| compound | case | method | remark | quadrupole coupling eQVzz/h of ²⁷Al [MHz] | field-gradient asymmetry η |
|---|---|---|---|---|---|
| corundum (aluminium oxide) | interstitial nickel atom, charge +2, spin 1, about S6 symmetry, nucleus: Al with 6 O at 1.81 to 2.08 Å, 2.83 Å from the atom with the most spin, mean of 6 alike | HSE06 | the sign means little, as η is near 1 | -2.51 | 0.90 |